DFT results

Crystal	System	Method	Remark	Ti 2p core-level shift relative to the same atom in the defect-free structure [eV]
monoclinic ZrO2(010) between TiN(001) electrodes with 5.5 more O per nm²	Ti atom (bonded to 1 O at 1.83 Å, 4 N at 1.95 to 2.23 Å and 1 F at 2.36 Å; bonded to the added F; in the electrode's outer plane) at F on N's site (in the electrode's outer plane) in a stack	r2SCAN ΔSCF	atoms' shifts narrowly missed their lab check; one small model of the interface	-0.23